Simulation summary

formula & space group & system & theory & surface energy σ [J m-2] \\
\hline
fluorite-type strontium chloride & - & (111) face, 12.0 Å thick & r2SCAN+rVV10+SOC & 0.31 \\
FeCo2 & I4/mmm & (001) surface, 5.3 Å film & EAM (force field) & 1.99 \\